Q: What does r2SCAN meta-GGA give for Cu6Au5In in Cmmm?
A: The ΔE_f is -0.06 eV/atom.